Computed values

formula; space group; system; functional; remark; result
BN; F-43m, no. 216; molybdenum atom occupying a boron lattice site, charge +1, 2 unpaired electrons; DFT-PBEsol; from a small supercell, whose images affect the defect strongly; "distance between Mo and its 4 nearest N neighbours 1.85 Å; stretching force constant between molybdenum and each of its 4 nearest nitrogen atoms 26.3 eV/Å²"
wurtzite AlN; P63mc, no. 186; molybdenum atom occupying an aluminum lattice site, charge +1, 2 unpaired electrons; DFT (r2SCAN); -; "distance between Mo and its 3 nearest N neighbours 1.97 Å; stretching force constant between molybdenum and each of its 3 nearest nitrogen atoms 13.7 eV/Å²; 4th shortest Mo–N interatomic distance 2.06 Å; Mo–N stretching force constant for the 4th nearest N atom 8.9 eV/Å²"
hexagonal GaN; -; molybdenum atom occupying a gallium lattice site, charge +3; hybrid DFT (HSE06); from a small supercell, whose images affect the defect strongly; "distance between Mo and its 4 nearest N neighbours 1.86 Å; stretching force constant between molybdenum and each of its 4 nearest nitrogen atoms 19.7 eV/Å²"